Formula  System  Method  Remark  Result
a-GaZnO (Ga:Zn = 1:1)  O atom (bonded to 2 Ga and 1 Zn; 2.98 Å from the defect) at an O vacancy (charge 0; the missing O was bonded to 1 Ga and 2 Zn; nearest metals Ga at 1.4 Å, Zn at 1.6 Å, Zn at 2.2 Å, Ga at 3.1 Å and Ga at 3.5 Å)  LAK on r2SCAN geometries  such values missed their lab check; a learned potential made the glass  quadrupole coupling C_Q of ¹⁷O 4.47 MHz
amorphous InGaZnO4 generated with a cooling rate of 3 K/ps  O atom (of a hydroxyl; neighbours Ga at 1.88 Å (which has 4 O), In at 2.18 Å (6 O); H at 0.997 Å; 1.0 Å from the defect) at interstitial H (charge +1; as a hydroxyl; nearest metals Ga at 2.3 Å, In at 2.5 Å, In at 2.8 Å, In at 3.1 Å and Zn at 3.2 Å)  HSE06 on r2SCAN geometries  such values missed their lab check; a learned potential made the glass; the sign means little, as η is near 1  quadrupole coupling C_Q of ¹⁷O -4.89 MHz; field-gradient asymmetry η 0.98